Computed values

formula & symmetry & functional & energy of formation [eV per atom] \\
\hline
cubic CsMoN$_2$ & Fd-3m, no. 227 & r2SCAN & -0.59 \\
tetragonal LiCaSb & P4/nmm, no. 129 & r2SCAN & -1.09 \\